DFT results

OH-terminated α-cristobalite SiO2(101) (4.9 single silanols/nm²), etch step (*O)2SiF2 + HCl(g) + H2O(g) → (*O)SiClF2 + *OH + H2O(g) (HCl breaking the Si-O back bond, with H2O as the proton's relay; once the site has reacted with 1 HF), 1.63 nm² slab cell / r²SCAN+rVV10 (remark: a proton is already shared or passed in the adsorbed state) / ZPVE correction to the pre-reaction co-adsorption energy of both molecules 0.16 eV